Simulation summary

[PBE] Ti₂Cr₂FeSb₂ (space group I4/m): mean atomic volume = 17.0 Å³ per atom
[r2SCAN] V₄S₇Se (space group R3m) (remark: doubtful): E_f = -0.98 eV per atom
[PBE+D3(BJ)] Ag₂ZnIn₂S₅ (space group P3m1), ε_biax = +3% in the (0001) plane: mean atomic volume = 25.0 Å³ per atom
[PBE+U] CaLa₂FeO₆ (space group R3̄), ε_[0001] = +0.5%, uniaxial: magnetization M = 0.40 μ_B/atom
[PBEsol] HgZnTe₂ (space group R3m), ε_biax = +1% in the (0001) plane (remark: without LO-TO splitting): highest phonon wavenumber at q = 0 (without LO–TO splitting) = 172 cm⁻¹
[PBE] Fe₃Al (space group Fm3̄m), with the lattice vectors of Fe₃Ga (remark: without LO-TO splitting): highest phonon wavenumber at q = 0 (without LO–TO splitting) = 347 cm⁻¹
[PBEsol] rutile-type NiF₂: max. atomic spin moment ms = 1.562 μ_B [experiment: ordered moment = 2 μB (tetragonal, for Ni, 23 K)]
[SCAN] MnSnNP (space group P3m1), +1% uniaxial strain along [1-100]: magnetization M = 0.70 μ_B/atom
[PBEsol] MgCdS₂ (space group R3m), ε_biax = +1% in the (0001) plane: lowest ω_opt(Γ) (< 0 if imaginary) = 60.15 cm⁻¹
[PBEsol] Cd5SeTe4 (space group R3m), -3.6% biaxial strain in the (0001) plane: ε⊥ (normal to the (0001) plane) = 3.174 %
[r2SCAN] TiMo₂Se₆, 2D slab: calculated energy gap = 0.00 eV
[PBE] TaNb₂TiCo₈ (space group P3m1), under uniaxial strain of +1.5% in the [0001] direction, other dimensions fixed: magnetization M = 0.34 μ_B/atom